Calculated properties

α-Al2O3, Ir(Al), charge -3, spin 1/2, about C1 symmetry, nucleus: Al with 6 O at 1.89 to 2.08 Å, 2.56 Å from the atom with the most spin | DFT-HSE06 (remark: this charge is never the stable one; the isotropic part lacks core polarization) | ²⁷Al isotropic hyperfine coupling constant: 27.8 MHz | axial part b of the aluminum-27 hyperfine interaction (A∥ = A_iso + 2b): 4.34 MHz
wurtzite AlN (space group P63mc, hexagonal), Ge(Al)–Ti(Al), charge -1, spin 1/2, about Cs symmetry, nucleus: Al with 4 N at 1.88 to 1.90 Å, 3.05 Å from the atom with the most spin, mean of 2 alike | DD-PBE0 on HSE06 geometries (remark: the isotropic part lacks core polarization) | ²⁷Al isotropic hyperfine coupling constant: 10.9 MHz | axial part b of the aluminum-27 hyperfine interaction (A∥ = A_iso + 2b): -0.42 MHz